Computed values

Task: estimate the DFT-HSE06 result for an arsenic dopant on an oxygen site in wurtzite ZnO [P6<sub>3</sub>mc] (lowest-energy configuration for each charge state) (remark: not checked against measurements).
Answer: (0/+1) donor level above the valence band 1.37 eV, d(E<sub>T</sub> − E<sub>V</sub>)/dp, +1/0 level -8 meV/GPa and pressure coefficient of E<sub>C</sub> − ε(+1/0) 24 meV/GPa

Task: estimate the r2SCAN+rVV10 with HSE06 band edges result for an arsenic interstitial in 2H-WSe<sub>2</sub> [P6<sub>3</sub>/mmc] (remark: a lower state may be missing).
Answer: (−1/0) acceptor level above the valence band 0.36 eV and (−1/0) acceptor level below the conduction band 1.15 eV